| compound | case | theory | remark | ZPE-uncorrected overall barrier [eV] | zero-point vibrational energy (ZPVE) correction to the barrier height [eV] | frequency prefactor evaluated at 300 °C [s⁻¹] |
|---|---|---|---|---|---|---|
| H penetration into Pd(111) | H overlayer of areal density 15.1 nm⁻² (9 atoms per cell), most weakly held atom penetrating from its optimal site no more than 2.15 Å beneath the surface to its optimal site 2.15 to 4.3 Å beneath it, remainder left adsorbed | rev-vdW-DF2 | not checked against measurements | 0.19 | 0.09 | 3.9e+12 |